- lanthanum tantalum niobium oxide La$_{2}$TaNbO$_{8}$ (P2), Zr replacing La (Zr$_{La}$) (site 1 of 2), sublattice concentration 1/4: GAM (remark: doubtful) substitution energy 2.90 eV
- rock-salt InP, Ti replacing In (Ti$_{In}$), sublattice concentration 1/16: DFT-PBEsol substitution energy -1.44 eV
- La$_{2}$Ni$_{2}$GeAs (P$\bar{6}$m2), Al replacing Ge (Al$_{Ge}$), sublattice concentration 1/4: r²SCAN+rVV10 (remark: doubtful: it includes the strain energy of another functional's geometry) substitution energy 1.37 eV
- wolframite-type ScTaO$_{4}$, Cu replacing Sc (Cu$_{Sc}$), sublattice concentration 1/4: DFT-PBEsol substitution energy 9.18 eV
- MoSn$_{3}$S$_{4}$Te$_{4}$ (Cm), Se replacing Te (Se$_{Te}$) (4-fold site), sublattice concentration 1/8: DFT-PBEsol substitution energy -0.38 eV
- 4Hc-TaSe$_{2}$, Sn replacing Ta (Sn$_{Ta}$) (site 1 of 2), sublattice concentration 1/12: optB88-vdW (remark: doubtful: it includes the strain energy of another functional's geometry) substitution energy 3.52 eV
- CuAlSTe (Cc), Se replacing Te (Se$_{Te}$), sublattice concentration 1/10: DFT-PBEsol substitution energy -0.64 eV
- BaIr2RhGa4 (R-3m), Pt substituting for Ir, 1 in 8: rMS-RPBEl (remark: doubtful: it includes the strain energy of another functional's geometry) substitution energy -0.76 eV